Calculated properties

AuAgSn2 [P21/m], (001) surface, 21.1 Å film / DFT-HSE06 / theoretical VBM–CBM gap 0.00 eV
NiAu3 [P4/mmm], (110) surface, 4.1 Å film / PBEsol+SOC / theoretical VBM–CBM gap 0.00 eV
HgMgS2 [Pna2_1], (010) slab, 4.1 Å thick layer / DFT-HSE06 / theoretical VBM–CBM gap 3.32 eV
PtCo2Ni [P3m1] / DFT-HSE06 / theoretical VBM–CBM gap 0.00 eV